RPBE run on cubic cobalt (Co) [Fm-3m], Ar interstitial defect, FM, lowest-energy site, Ar coordinated by 4 Co finished: minimum Ar-Co distance = 2.10 Å, separation of the argon atom from the closest ideal Ar-neighboring cobalt lattice site = 1.54 Å